First-principles data

According to r2SCAN+rVV10, Br₆CaCl₆Cr₃CsRb₃ (R-3, no. 148) has a largest atomic moment of 3.53 μB, a magnetisation of 0.25 T and a lead of parallel spins over the best other order of 44 meV per magnetic atom.